Simulation summary

tetragonal Li3Mn3Sn2 (P4mm, no. 99) by r2SCAN meta-GGA (remark: the magnetic order is undecided) -> max. atomic moment 4.12 Bohr magnetons, saturation magnetization 0.31 T, magnitude of the spin polarisation of the Fermi-level density of states 46 %, energy by which FM order is favored over the best competing order -128 meV per magnetic atom